DFT results

Crystal & Symmetry & Method & Mean atomic volume [Å^3/atom] \\
\hline
Ti3Ag3S8 & #166 & DFT (PBEsol) & 19.3 \\